* amorphous phase of LaAlO3, reaction Al-O + NH3 → Al-NH2 + H-O of one molecule with one Al-O bond, at one 1.78 Å bond picked for a low transition state and for a low product, with the attacked Al bonded to 4 O, and the leaving O to 3 Al and 1 La at angles of 91°, 92° and 175° to the bond: r2SCAN+rVV10 (remark: a learned potential made the glass) zero-point correction ΔE_ZPE for the intact molecule adjacent to the bond before reaction (vs. isolated molecule and pristine glass) 0.16 eV
* 12-formula-unit anatase TiO2 cell containing 1 Sr_Ti and 1 oxygen vacancy (V_O), minimum-energy configuration among those examined, at zero applied stress: LDA (remark: the same calculation in r2SCAN+rVV10 missed its lab check; the rutile cell is probably only metastable; the rutile cell is partly reconstructed; the rutile cell can't hold a distortion that may lower it; the anatase cell is partly reconstructed; these methods wrongly put other TiO2 phases below rutile) total energy with respect to the rutile phase -31.6 meV per formula unit
* amorphous indium gallium zinc oxide with an atomic ratio of In:Ga:Zn = 1:4:1, O atom (bonded to 1 In and 2 Ga; 2.82 Å from the defect) at an O vacancy (charge +2; the missing O was bonded to 2 Ga and 1 Zn; nearest metals Ga at 2.0 Å, Ga at 2.3 Å, Ga at 2.6 Å, Zn at 2.7 Å and In at 3.4 Å): HSE06 on r2SCAN geometries (remark: such values missed their lab check; a learned potential made the glass; includes a lasting rearrangement of the glass) C_Q (e²qQ/h) of ¹⁷O 6.30 MHz
* amorphous SiO2 with one OH group to six Si (modelled as Si36O75H6), reaction Si-OH + H2S → Si-SH + H2O of one molecule with one Si-OH bond, at one 1.61 Å bond picked as typical, with the attacked Si bonded to 4 O, and the leaving O to 1 H and 1 Si at an angle of 117° to the bond: r2SCAN+rVV10 (remark: the glass is a bond-switching model) zero-point correction ΔE_ZPE for the intact molecule adjacent to the bond before reaction (vs. isolated molecule and pristine glass) 0.09 eV, zero-point contribution to the reaction energy (referenced to the isolated molecule and the empty glass, by-product in the gas phase) 0.03 eV
* zinc-blende GaAs (F-43m), B on Ga's site next to a vacancy of Ga, charge -2, spin 1/2, about Cs symmetry, nucleus: As with 1 B at 2.13 Å and 2 Ga at 2.50 Å, with the most spin: HSE06 (remark: the isotropic part lacks core polarization; in a test radical the isotropic part was over 25% off the all-electron value) ⁷⁵As isotropic hyperfine coupling constant a_iso 294 MHz, axial component T of the As-75 hyperfine tensor (A∥ = a_iso + 2T) 191 MHz
* amorphous Ga-Zn oxide (Ga:Zn = 2:1), O atom (bonded to 3 Ga at 1.86 to 1.90 Å), defect-free, quenched sample 7: HSE06 on r2SCAN geometries (remark: such values missed their lab check; a learned potential made the glass) C_Q (e²qQ/h) of ¹⁷O 5.85 MHz
* monoclinic HfO2, W_Hf–Al_Hf pair, charge -2, spin 3/2, about C1 symmetry, nucleus: W with 6 O at 2.02 to 2.23 Å, part of the defect and with the most spin: HSE06 (remark: transition-metal guests' couplings missed their lab check; the orbital term is left out, and may be large; the isotropic part lacks core polarization; in a test radical the isotropic part was over 25% off the all-electron value) b(¹⁸³W) (hyperfine tensor with A∥ = a + 2b) 1.77 MHz
* P42/nmc-phase HfO2 whose cation sites are 6.25% Ag and whose O sites are 4.69% vacant, the vacancies compensating the dopant, fully relaxed, single Hf30Ag2O61 SQS: r2SCAN+rVV10 (remark: the tetragonal cell is distorted, and is tetragonal only on average) volume per cation 33.15 Å3
* dissociation of adsorbed SiH4 into adsorbed SiH3 and H on Si/Ti-terminated C54 TiSi2(131) (a < b < c setting): harmonic transition-state theory on r2SCAN+rVV10//rev-vdW-DF2 (remark: the same calculation in rev-vdW-DF2 missed its lab check on barriers) log10 of the rate constant of the forward reaction in s⁻¹ at 200 °C 12.7, log10 of the rate constant of the forward reaction in s⁻¹ at 300 °C 12.8, log10 of the rate constant of the forward reaction in s⁻¹ at 400 °C 12.8, log10 of the reverse rate coefficient in s⁻¹ per surface site at 300 °C, for unit coverages of the reacting species 7.0, log10 of the reactive sticking probability at 300 °C 0.0
* OH adsorbates on θ-CuAl2(101) with Al/Cu termination, cell cross-section 1.41 nm^2: r2SCAN+rVV10//rev-vdW-DF2 (remark: not checked against measurements; the surface itself rearranges; at best metastable in rev-vdW-DF2; lies above a mixture of thinner and denser layers in rev-vdW-DF2; may be far too high, as forms that rebuild the surface were set aside) E_form per adsorbate (mean, 10.7 nm⁻², reference states H2O(g), H2(g)) -1.38 eV, E_form per adsorbate (mean, 11.4 nm⁻², reference states H2O(g), H2(g)) -1.35 eV
* a Si vacancy near the interface of Hf0.5Zr0.5O2/SiO2 on Si(001), 7.2 Å into the Si from interface 1, the upper (001) face of Si against SiO2, at a site bonded to 4 Si: HSE06 (remark: one site in one model; the defect moves or rebonds away from this site; this method missed its lab check) isotropic 29Si hyperfine splitting constant of the atom bearing the most spin density, in the -1 charge state -296.7 MHz
* polar orthorhombic (Pca21) Hf0.5Zr0.5O2 with Ho on 18.8% of the cation sites and compensating vacancies on 4.69% of the O sites, stress-free, one quasi-random Hf13Zr13Ho6O61 cell, single domain, axis 1 the long one and 3 along the polarization as counted from fluorite: PBEsol (remark: not checked against measurements; the polar phase is strongly distorted; a more distorted form of the stress-free polar phase is lower; functionals disagree widely) piezoelectric tensor component e33 -0.18 C m⁻²
* amorphous indium gallium zinc oxide with an atomic ratio of In:Ga:Zn = 4:1:1, O vacancy holding two H (charge +2): r2SCAN (remark: not checked against measurements; a learned potential made the glass; without the cell's charged background, about 0.2 eV higher per unit of positive charge; with the core hole its sign may differ; some sites aren't minima in HSE06; some sites include a lasting rearrangement of the glass) initial-state O 1s core-level shift (CLS) in binding energy versus the same atoms in the pristine host, averaged first over non-OH O within a 4 Å radius of the defect and then over 7 defect sites 0.19 eV, minimum over 7 defect sites of the mean initial-state O 1s core-level binding-energy shift of non-hydroxyl O atoms within 4 Å of the defect, relative to the same atoms without the defect 0.09 eV, O 1s core-level shift ΔE_B in the initial-state approximation, averaged over O within 4 Å of the defect excluding hydroxyl groups and referenced to those atoms without the defect (highest value among 7 sites) 0.24 eV
* N vacancy with added O near the interface of SiO2 on Si3N4 (model 2), within non-crystalline Si3N4, 0.0 Å from interface no. 1: HISS (remark: one site in one model; the defect moves or rebonds away from this site; includes a wider rearrangement of the stack; its rebonding leaves an atom further out short of a bond; an unsure charge correction; not checked against measurements) energy released on binding a free O atom, with the Fermi level at the valence-band maximum of amorphous Si3N4 5.64 eV
* CH3CH2CHC adsorbed on the Si-terminated HfSi(210) surface (b < c < a): rev-vdW-DF2 d(C_ads–Si_surf), shortest 1.89 Å, d(C_ads–Hf_surf), shortest 2.22 Å, max. C-C bond length (adsorbate) 1.52 Å
* gas-phase insertion MoHCp(CO)3 + SiH2 → Mo(SiH3)Cp(CO)3: PW6B95-D3(BJ)//ωB97X-D3(BJ) (remark: the same calculation in ωB97M-V missed its lab check on transition metals' reaction enthalpies) enthalpy of reaction at 298 K -277.5 kJ mol⁻¹
* Ga1 N1, F_i–Mn_Ga pair, charge +1, spin 1, about Cs symmetry, nucleus: F with 1 Mn at 1.85 Å and 2 Ga at 2.03 Å, part of the defect, 1.85 Å from the atom with the most spin: PBEsol on HSE06 geometries (remark: may be spin-contaminated; in a test radical the isotropic part was over 25% off the all-electron value) isotropic ¹⁹F hyperfine coupling constant 15.5 MHz, ¹⁹F axial hyperfine parameter (A∥ − a_iso)/2 -6.28 MHz
* Sn adatom on Pd(111): r2SCAN+rVV10 (remark: this method missed its lab check on metal adatoms; the slab's magnetism may be an artefact) E_ad, free-atom reference (negative for exothermic adsorption) -5.130 eV
* F on O's site in amorphous In-Ga-Zn oxide (In:Ga:Zn = 3:1:1), at an O site originally bonded to In at 2.10 Å, In at 2.18 Å, In at 2.23 Å, In at 2.40 Å, Fermi level at the conduction band minimum, against ½F2 and ½O2: HISS (remark: a learned potential made the glass; not checked against measurements; one site in one model; includes a lasting rearrangement of the glass) E_form, charge state +1 -0.51 eV
* gas-phase silylation reaction Sn(CH3)4 + Si2H6 → Sn(SiH3)(CH3)3 + SiH3CH3: r2SCAN-D4//ωB97X-D3(BJ) (remark: not checked against measurements) activation enthalpy at 298 K relative to the separated reactants on the singlet surface 250.8 kJ mol⁻¹
* bixbyite In2O3 (Ia-3), point defect F_i, q = 0, point group C1: RPBE at r2SCAN's lattice ⟨d(F–In)⟩ over 2 In neighbors of the defect F 2.170 Å
* regular O site near the amorphous SiO2/β-Ga2O3(-201) interface, 0.4 Å into the amorphous SiO2 from interface 1, total charge +1, reaction: O-H → H on another O, sought towards the channel's middle: HISS (remark: one path at one site in one model; not checked against measurements) reverse barrier 0.54 eV
* thermal ALD of TaSi2 on Si-terminated TaSi2(10-12) from TaH3Cp2, then SiH4, then H2, doses: 10 Pa for 2 s then 100 Pa for 10 s then 100 Pa for 10 s, with 5 s purges: a mean-field microkinetic model on RPBE//rev-vdW-DF2 (worse than guessing on published processes) (remark: this model missed its lab check; the model has no sink for the precursor's carbon, so any that stays limits growth; saturation is unsure, as dense layers rebuild the surface; no growth of TaSi2; that may be false, as this functional puts deposition too far uphill) net GPC (Si, 400 °C) 0.00 atoms/nm², net GPC (Ta, 400 °C) 0.00 atoms/nm²
* low quartz (SiO2), H_i–S_O pair, overall spin moment 1 μB when the defect charge is 0, 0 μB when it is -1, metastable arrangement when it is 0: DD-r2SCAN (remark: one charge is never the lowest (negative U); one vibration describes it poorly; such barriers missed their lab check, and real ones can be far lower) Marcus barrier for electron capture in charge state 0 1.93 eV
* amorphous ternary oxide containing gallium and zinc in a mole ratio of 1 to 2, O atom (bonded to 1 Ga and 2 Zn; 3.42 Å from the defect) at interstitial H (charge -1; as a hydroxyl; nearest metals Zn at 2.4 Å, Ga at 2.6 Å, Zn at 2.6 Å, Ga at 2.6 Å and Zn at 3.0 Å): r2SCAN (remark: such values missed their lab check; a learned potential made the glass; metals trap two of the electrons, and in HSE06 such forms are almost never as stable as charge +1) C_Q (e²qQ/h) of ¹⁷O 3.93 MHz, asymmetry η_Q of the quadrupole coupling tensor 0.49
* Al2O3-on-Al0.25Ga0.75N heterostructure with (0001) substrate orientation, O atom (bonded to 2 Al at 1.82 to 1.84 Å and 1 Ga at 1.91 Å; 3.7 Å from the defect's centre; 0.9 Å into the amorphous Al2O3 from the interface at the Ga face (0001) of Al0.25Ga0.75N) at interstitial H (charge +1; 0.7 Å into the amorphous Al2O3 from the interface at the Ga face (0001) of Al0.25Ga0.75N) in a stack: HSE06 ΔSCF (remark: atoms' shifts narrowly missed their lab check; one small model of the interface; the glass has partly ordered; a bond of the stack has broken) ΔE_B(O 1s) referenced to the average line position inside the a-Al2O3 layer without the defect 0.49 eV
* h-BN (P63/mmc), Mg_B–B_N pair, at the measured lattice, charge +2, spin 1/2, about Cs symmetry, nucleus: B with 3 N at 1.43 to 1.54 Å, 2.45 Å from the atom with the most spin: PBEsol on HSE06 geometries ¹¹B Fermi contact term A_iso 8.11 MHz, A_dip(¹¹B) (A∥ = A_iso + 2A_dip) -1.27 MHz, e²qQ/h for ¹¹B 3.28 MHz, site spin magnetisation (Voronoi-cell integration) 0.039 electrons
* cerium-doped Zn2SnO4 (P4122) (Ce on 3.12% of Zn sites, 7.7 × 10²⁰ Ce atoms per cm³), periodic supercell, dopant charge state q = 0, site next to 4 O, undoped r2SCAN cell parameters, SOC not included: LAK on r2SCAN geometries (remark: the same calculation in HSE06 missed its lab check; the relaxation didn't fully converge) electron optical effective mass 0.407 m_0, ω_p (unscreened) 1.62 eV
* bare Ag(111) surface, ordered monolayer of the thiol C11H24OS (R-SH → RS* + ½ H2, R = 11-hydroxyundecyl), 5.56 molecules/nm², 2 per cell: BEEF-vdW on rev-vdW-DF2 geometries (remark: not checked against measurements; without the metal adatoms that real thiolates bind) per-molecule reaction energy ΔE_r (from the uncoated surface and gaseous reactant, ΔE_r < 0 favorable) -1.00 eV
* cubic diamond (C), Be_C–Be_C pair, ground-state structure at each charge state q: r2SCAN lowest principal value of the force dipole tensor at defect charge q = -1, Fermi level at the top of the valence band (positive when it dilates the crystal) 4.0 eV, middle principal elastic dipole moment at charge -1, Fermi level at VBM (sign convention: positive expands the crystal) 24.1 eV, largest elastic dipole eigenvalue at charge -1, Fermi energy at the valence-band maximum (positive if the lattice expands) 32.4 eV
* C* on Rh(211) with 5.6 pre-adsorbed C* per nm², cell cross-section 1.07 nm^2: rev-vdW-DF2 (remark: this method missed its lab check on clean surfaces; the layer has a lower arrangement that the search missed) formation energy with CH4(g) and H2(g) as reference states 1.61 eV, change in adsorption energy relative to the clean surface (positive = weaker binding) 0.68 eV
* H interstitial near the interface between HfO2/SiO2 and Si0.5Ge0.5(001) strained to Si, 0.6 Å into the amorphous SiO2 from interface 1, the upper (001) face of Si0.5Ge0.5 against SiO2, bonded to 1 Ge + 1 Si at charge +1, bonded to 1 Si at charge -1: HISS (remark: one site in one model; its rebonding leaves an atom further out short of a bond; its depth differs with its charge; the same calculation in HSE06 missed its lab check) effective correlation energy U (negative for negative-U behavior), charge state 0 0.23 eV